| Formula | Symmetry | Theory | Result | measured |
|---|---|---|---|---|
| orthorhombic Ba₃HgSn₂ | Pmn2₁ | HSE06 hybrid DFT | theoretical least direct gap 0.51 eV | - |
| hexagonal RbAu₂Sb | P6₂22 | HSE06 hybrid DFT | theoretical least direct gap 1.75 eV; density 5.40 g/cm³ | - |
| cubic Cs₂LiInF₆ | Fm3̄m | HSE06 hybrid DFT | theoretical least direct gap 7.75 eV; density 4.95 g/cm³; energy above competing phases 30 meV/atom | - |
| monoclinic TiRuF₈ | P2₁/c | r2SCAN+U | theoretical least direct gap 1.34 eV | - |
| K2AgI | R-3m | HSE06 hybrid DFT | theoretical least direct gap 1.97 eV | - |
| monoclinic HgAu₂SeS | Cm | HSE06 hybrid DFT | theoretical least direct gap 1.75 eV | - |
| orthorhombic PbSbO₂Cl | Cmcm | HSE06 hybrid DFT | theoretical least direct gap 2.80 eV | - |
| monoclinic TlP₆Cl | Cc | r2SCAN meta-GGA | theoretical least direct gap 1.00 eV | - |
| monoclinic Sc₂ZrS₅ | C2/m | HSE06 hybrid DFT | theoretical least direct gap 2.22 eV | - |
| MgB2Te2Cl2 | P3m1 | HSE06 hybrid DFT | theoretical least direct gap 3.12 eV | - |
| hexagonal LiBa₃Cu₂P₃ | P6̄2m | HSE06 hybrid DFT | theoretical least direct gap 1.42 eV | - |
| Li2MnCl4 | Cmmm | r2SCAN+rVV10 | theoretical least direct gap 3.47 eV | - |
| trigonal Cu₃InI₆ | P3̄1m | HSE06 hybrid DFT | theoretical least direct gap 1.50 eV | - |
| Hf2GeO6 | C2/c | DFT (PBE) | theoretical least direct gap 3.61 eV | - |
| orthorhombic BeBr₂ | Pca2₁ | HSE06+D3 | theoretical least direct gap 5.20 eV; density 3.83 g/cm³ | BeBr2 (orthorhombic, Ibam): density = 3.465 g/cm³ (298 K) |
| NaGdTiGeO6 | P21 | r2SCAN+U | theoretical least direct gap 3.75 eV | - |
| tetragonal Cs₂CaBr₄ | I4/mmm | HSE06 hybrid DFT | theoretical least direct gap 5.64 eV | - |
| monoclinic Mg₃H(BH₄)₅ | Cc | r2SCAN meta-GGA | theoretical least direct gap 6.69 eV | - |
| rhombohedral KLuS₂ | R3̄m | HSE06 hybrid DFT | theoretical least direct gap 4.27 eV; density 4.63 g/cm³ | - |
| rhombohedral SbBO₃ | R3 | DFT (PBE) | theoretical least direct gap 4.45 eV | - |
| hexagonal CsH | P6₃/mmc | HSE06 hybrid DFT | theoretical least direct gap 3.14 eV | CsH (Fm-3m): band gap = 4.4 eV (at zero pressure) |
| monoclinic CoFeO₂(OH)₂ | P2₁/c | r2SCAN+rVV10 | theoretical least direct gap 0.93 eV | - |
| rhombohedral NaBO₂ | R3̄m | HSE06 hybrid DFT | theoretical least direct gap 6.15 eV | - |
| delafossite AgAlO2 | R-3m | HSE06 hybrid DFT | theoretical least direct gap 4.15 eV | - |
| NaLiCuSb | F-43m | HSE06 hybrid DFT | theoretical least direct gap 1.19 eV; density 4.97 g/cm³; energy above competing phases 60 meV/atom | - |
| orthorhombic RbPbPS₄ | P2₁2₁2₁ | r2SCAN meta-GGA | theoretical least direct gap 2.84 eV | - |
| triclinic FeVO₃ | P1̄ | r2SCAN+U | theoretical least direct gap 1.14 eV | - |
| tetragonal Cs₃HgI₅ | I4/mcm | DFT (PBE) | theoretical least direct gap 2.12 eV | - |
| monoclinic KCr₃SiO₈ | Cm | DFT (PBEsol) | theoretical least direct gap 0.19 eV | - |
| KNaGeB3 | R-3m | r2SCAN meta-GGA | theoretical least direct gap 1.41 eV | - |
| triclinic PtSe₂Br₆ | P1̄ | HSE06 hybrid DFT | theoretical least direct gap 1.90 eV | - |
| monoclinic SnIrS | P2₁/c | DFT (PBEsol) | theoretical least direct gap 0.90 eV | - |